First-principles data

PbFe₂V₂O₈F₂ [No. 12] by HSE06 -> maximum absolute local magnetic moment on Fe (atomic-sphere integration) 4.06 Bohr magnetons
CrRh₆Ir₂ [No. 12] by r2SCAN -> product of resistivity and electron mean free path along the least favourable axis 10.4 ×10⁻¹⁶ Ω m²
Ti₈PdSn₂ [No. 12] by r2SCAN -> stiffness coefficient c44 80.3 GPa, stiffness coefficient c55 40.5 GPa, stiffness coefficient c66 34.4 GPa, stiffness coefficient c15 -1.0 GPa, stiffness coefficient c25 23.4 GPa, stiffness coefficient c35 -21.2 GPa
Sm₃Sb₅O₁₂ [No. 217] by HSE06 (remark: 4f levels left out) -> calculated E_gap 4.26 eV
CaZn₂Sn₂ [No. 129] by r2SCAN -> Ca 3d PDOS at E_F (states/eV/Ca atom) 0.12, Zn 3d PDOS at E_F (states/eV/Zn atom) 0.007, Sn 5s PDOS at E_F (states/eV/Sn atom) 0.033, Sn 5p PDOS at E_F (states/eV/Sn atom) 0.28
YIrSi₃ [No. 107] by r2SCAN -> calculated E_gap 0.00 eV
Y₃CoGe₇ [No. 38] by r2SCAN -> CIELAB lightness 81, colour parameter a* 0.00, CIELAB b* 1, C* 1
Na₆CrP₄ [No. 186] by r2SCAN -> ⟨V_Bader⟩(Na) 10.2 Å3, ⟨V_Bader⟩(Cr) 11.6 Å3, ⟨V_Bader⟩(P) 42.6 Å3
KCdInBr₆ [No. 163] by r2SCAN+rVV10 -> calculated E_g^dir 3.25 eV
Cs₂OsBr₆ [No. 225] by r2SCAN+rVV10 -> mean atomic volume 32.9 A^3/atom
Pt₈Ge [No. 139] by r2SCAN -> avg. Bader charge (Pt) -0.11 e, avg. Bader charge (Ge) 0.86 e
SrAu₅Al₂ [No. 71] by r2SCAN -> n(Au 5d) per atom summed over filled states 9.7, E_F-referenced center of mass of the occupied Au 5d partial DOS -4.84 eV, n(Al 3p) per atom summed over filled states 2.5, E_F-referenced center of mass of the occupied Al 3p partial DOS -3.61 eV
Ba6SnGe2 [Immm] by r2SCAN -> avg. Bader charge (Ba) 0.99 e, avg. Bader charge (Sn) -2.22 e, avg. Bader charge (Ge) -1.65 e
SrMg2H6 [P4/mmm] by r2SCAN -> effective hole mass parallel to the ab plane 0.66 m_0, effective mass of holes in the c direction 0.71 m_0
La₂Pt₃Sn₅ [No. 36], 119Sn Mössbauer spectrum by r2SCAN -> average isomer shift relative to CaSnO₃ or SnO₂ 1.99 mm/s
Sr₂CaLaTe₄ [No. 10] by r2SCAN+rVV10 -> abs(C_Q) for La 3.32 MHz, highest ν_NQR(La) 0.657 MHz
La2Ni4Ge3Sb [P-4m2] by r2SCAN -> CIELAB lightness 74, colour parameter a* -1, CIELAB b* 7, C* 7
MgAuGa₃ [No. 11] by r2SCAN -> DOS at the Fermi level (SOC included) 0.26 per eV per atom
LaIr [No. 194] by r2SCAN -> average interband contribution to Im(ε) in the 800–2500 nm range 28
GeP3 [R-3m] by r2SCAN -> interband ε_2 at 3 eV 19, interband ε_2 at 5 eV 14
SrGdCuTe₃ [No. 63] by HSE06 -> calculated E_g^dir 1.48 eV, calculated band-gap energy (incl. SOC) 0.96 eV
AgAu₃ [No. 65] by r2SCAN -> avg. Bader charge (Ag) 0.26 e, avg. Bader charge (Au) -0.09 e
NiIr₂InB [No. 123] by r2SCAN -> ⟨V_Bader⟩(Ni) 11.1 Å3, ⟨V_Bader⟩(Ir) 17.9 Å3, ⟨V_Bader⟩(In) 14.2 Å3, ⟨V_Bader⟩(B) 6.0 Å3
bismuth oxide [No. 43] by r2SCAN with spin–orbit coupling -> bandgap (r2SCAN, SOC included) 1.94 eV [observed: Bi2O3 (α): band gap = 2.85 eV (indirect)]